According to transition-state theory on r2SCAN+rVV10, Mo(CO)6 adsorbed on a full inhibitor layer of diethyl sulfide (bound by Et2S → C2H5S* + C2H5*; 2.2 per nm²), less one molecule per cell, on clean TiN(100) (1.78 nm² supercell) (remark: not checked against measurements; the inhibitors move aside, over an unknown barrier; with estimated vibrations) has a Arrhenius activation energy of molecular desorption (250 °C) of 1.23 eV, a log10 of the prefactor of molecular desorption in s⁻¹ (250 °C) of 18.9, a log10 of the rate constant of molecular desorption in s⁻¹ (150 °C) of 4.2, a log10 of the rate constant of molecular desorption in s⁻¹ (250 °C) of 7.0 and a log10 of the rate constant of molecular desorption in s⁻¹ (350 °C) of 8.9. According to r2SCAN+rVV10, MoCl5 adsorbed on a full inhibitor layer of (dimethylamino)trimethylsilane (bound by SiMe3(NMe2) → SiC5H14N* + ½ H2; 2.2 per nm²) on clean Ru(10-10) (0.92 nm² supercell) (remark: r2SCAN+rVV10's magnetism here may be an artefact) has a shortest distance from the molecule's Mo to the surface's Ru of 2.64 Å, a height of the precursor's Mo above the undisturbed layer's top heavy atom of -3.9 Å and a net Bader charge of the adsorbed molecule of -1.29 e. According to HSE06-D3(BJ)//r2SCAN+rVV10, tetrakis(dimethylamido)molybdenum adsorbed on a full inhibitor layer of bis(dimethylamino)dimethylsilane (bound by SiMe2(NMe2)2 + H* → SiC4H12N* + C2H7N; 2.1 per nm²) on OH-terminated amorphous SiO<sub>2</sub> (4.1 OH nm⁻²) (1.45 nm² supercell) (remark: not checked against measurements; one patch of a glass that a learned potential made; the slab has a lower form) has a molecular adsorption energy (negative if bound) of -0.67 eV. According to rev-vdW-DF2//r2SCAN+rVV10, the reaction HfCl4 → HfCl3* + Cl* at a full inhibitor layer of (3-aminopropyl)triethoxysilane (bound by APTES → SiC7H18NO2* + C2H5O*; 1.3 per nm²) on clean W(110) (1.48 nm² supercell) (remark: not checked against measurements; from a constrained structure, not a true saddle; the inhibitors move aside, over an unknown barrier; the reference layer relaxed to a lower form; the top may be a constrained point on the way into the layer) has a transition-state energy (relative to the separated reactants) of 0.18 eV and a shift of the transition-state energy by the inhibitor (inhibited less uninhibited surface, each at its best site) of 2.80 eV. At the transition-state theory on rev-vdW-DF2//r2SCAN+rVV10 level, the reaction [C4H9O3P]H* + MoCl5 → [C4H9O3P]MoCl4* + HCl at a full inhibitor layer of butylphosphonic acid (bound by BuPO3H2 → PC4H10O3* + H*; 2.8 per nm²) on wurtzite CoO(0001) with 5.7 bridging OH per nm² (a model of cobalt's native oxide) (1.40 nm² cell, gas at 10 Pa) (remark: not checked against measurements; a chelated product may be lower; the separated products may be too high; this method nearly closes the oxide's gap; with estimated vibrations) shows a Arrhenius activation energy of desorption of the gaseous product (400 °C) of 0.39 eV and a log10 of the rate constant of desorption of the gaseous product in s⁻¹ (400 °C) of 12.3. At the optB88-vdW//r2SCAN+rVV10 level, the reaction Hf(NMe2)4 → Hf(NMe2)3* + NMe2* (Hf(NMe2)4 = tetrakis(dimethylamido)hafnium) at a full inhibitor layer of 1,3-diisopropylimidazol-2-ylidene (bound by IiPr → IiPr*; 1.3 per nm²) on bare Cu(111) (1.48 nm² cell) (remark: not checked against measurements; an unconfirmed saddle; the inhibitors move aside, over an unknown barrier) shows a transition-state energy (relative to the separated reactants) of 1.71 eV and an activation barrier (from the adsorbed state) of 2.85 eV. At the rev-vdW-DF2//r2SCAN+rVV10 level, tris(tert-butoxy)(hydroxy)silane adsorbed on a full inhibitor layer of (dimethylamino)trimethylsilane (bound by SiMe3(NMe2) → SiC5H14N* + ½ H2; 2.0 per nm²) on bare Mo(110) (1.54 nm² cell) (remark: not checked against measurements) shows a molecular adsorption energy (negative if bound) of -0.65 eV. At the transition-state theory on rev-vdW-DF2//r2SCAN+rVV10 level, the reaction O-[C3H9Si]* + HfI4 → O-HfI3* + [C3H9Si]I at a full inhibitor layer of (dimethylamino)trimethylsilane (bound by SiMe3(NMe2) + H* → SiC3H9* + C2H7N; 2.5 per nm²) on OH-terminated amorphous HfO<sub>2</sub> (6.7 OH nm⁻²) (1.19 nm² periodic slab, gas held at 10 Pa) (remark: not checked against measurements; one patch of a glass that a learned potential made; with estimated vibrations) shows a log10 of the net rate per site in s⁻¹, ignoring competing reactions (150 °C) of -17.2, a log10 of the net rate per site in s⁻¹, ignoring competing reactions (250 °C) of -14.3 and a log10 of the net rate per site in s⁻¹, ignoring competing reactions (350 °C) of -12.2. At the transition-state theory on r2SCAN+rVV10 level, the reaction C4H9S* → C4H8 + S* + H* at a full inhibitor layer of butanethiol (bound by BuSH + OH* → C4H9S* + H2O; 3.8 per nm²) on OH-terminated disordered RuO<sub>2</sub> layer on Ru(0001) at 3.8 OH/nm², modelling native ruthenium oxide (1.57 nm² supercell) (remark: this method missed its lab check on layers' densities and losses; one patch of a glass that a learned potential made) shows a Arrhenius activation energy of desorption of the gaseous product (250 °C) of 0.55 eV, a log10 of the prefactor of desorption of the gaseous product in s⁻¹ (250 °C) of 16.8 and a log10 of the rate constant of desorption of the gaseous product in s⁻¹ (250 °C) of 11.4. At the rev-vdW-DF2//r2SCAN+rVV10 level, the reaction C4H12NSi* + H2 → C4H13NSi + H* at a full inhibitor layer of bis(dimethylamino)dimethylsilane (bound by SiMe2(NMe2)2 + H* → SiC4H12N* + C2H7N; 2.0 per nm²) on model native oxide of Mo: a-MoO<sub>3</sub>, 4.1 OH nm⁻² (1.46 nm² supercell) (remark: r2SCAN+rVV10 missed its lab check on layers' densities and losses; one patch of a glass that a learned potential made) shows a reaction energy (from the separated reactants to the separated products) of 1.71 eV. At the transition-state theory on optB88-vdW//r2SCAN+rVV10 level, the reaction CoCp(CO)2 → Co(CO)2* + C5H5* (CoCp(CO)2 = dicarbonyl(cyclopentadienyl)cobalt) on clean Co(0001) (0.84 nm² periodic slab, gas held at 10 Pa) (remark: r2SCAN+rVV10 missed its lab check on sticking probabilities; a higher saddle may lie on the way; a lower path may exist; a structure isn't fully relaxed; an unconfirmed saddle; other bonds change too; with estimated vibrations) shows a log10 of the rate constant of the reaction from the adsorbed state in s⁻¹ (250 °C) of 9.8. At the transition-state theory on HSE06-D3(BJ)//r2SCAN+rVV10 level, the reaction Ge-H* + Si3H8 → Ge-SiH3* + SiH3(SiH3) on Si0.5Ge0.5(100)-(2×1), with one H on each dimer atom (1.22 nm² cell, gas at 10 Pa) (remark: r2SCAN+rVV10 missed its lab check on sticking probabilities; one random arrangement of the alloy; with estimated vibrations) shows a log10 of the net rate per site in s⁻¹, ignoring competing reactions (150 °C) of -18.6, a log10 of the net rate per site in s⁻¹, ignoring competing reactions (250 °C) of -15.2, a log10 of the net rate per site in s⁻¹, ignoring competing reactions (350 °C) of -12.9 and a log10 of the net rate per site in s⁻¹, ignoring competing reactions (450 °C) of -11.2.